CaRuBi2O8 in P2/m, nitrogen replacing oxygen (site 1 of 3), substituted fraction x = 1/16 by rVV10 (remark: doubtful: it includes the strain energy of another functional's geometry) → substitutional energy 4.45 eV
Hf4MoGe3 in C2/c, Si substituting for Ge (next to 2 Ge and 8 Hf), 1 in 12 by MACE-MPA-0 (machine-learned potential) → substitutional energy -0.23 eV
InAl3B2P6 in P3m1, silicon replacing aluminum (site 1 of 3), substituted fraction x = 1/9 by r²SCAN → substitutional energy 1.52 eV
Ti2S3 in R-3, chlorine replacing sulfur, substituted fraction x = 1/18 by LDA (remark: doubtful: it includes the strain energy of another functional's geometry) → substitutional energy -0.04 eV